Calculated properties

A15 V3Sn by HSE06, corrected for spin-orbit coupling -> formation energy -0.44 eV per atom; vs measured: formation enthalpy -66.9 kJ/mol (cubic, 298 K)
cubic MgCu2 [Fd-3m] by DFT (PBEsol) -> formation energy -0.13 eV per atom; vs measured: formation enthalpy -33.9 kJ/mol, or -0.117 eV/atom (MgCu2 type (C15), 298 K)
brucite MDH by MACE-MPA-0 (a learned potential that was trained on PBE), at its own relaxed structure and not DFT's -> formation energy -1.69 eV per atom; vs measured: formation enthalpy -924.5 kJ/mol (brucite, 298 K, calorimetry)
fluorite-type mercury difluoride by PBE0 -> formation energy -1.51 eV per atom; vs measured: formation enthalpy -422.6 kJ/mol (fluorite (C1), 298.15 K)